Computed values

transition-state theory on PBEsol gives Ru/Nb(110), single adatom at a close-packed step (remark: the same calculation in r2SCAN+rVV10 missed its lab check on barriers; the adatom is metastable, as it's lower once it enters or rearranges the surface; the prefactor is assumed, and may be tenfold off) a push-out rate per path for descending the step at 25 °C of 360000 s⁻¹, a push-out rate per path for descending the step at 100 °C of 7.8e+06 s⁻¹, a push-out rate per path for descending the step at 250 °C of 2.6e+08 s⁻¹ and a push-out rate per path for descending the step at 400 °C of 1.8e+09 s⁻¹.